Simulation summary

Q: What does HSE06 give for the Va_Ga^0 defect in tetragonal Ga1 Mn1 V1 in I4mm (27-atom host supercell, chemical potentials taken from the elemental phases) (remark: doubtful: it includes the strain energy of another functional's geometry)?
A: The defect formation energy is 2.3 eV.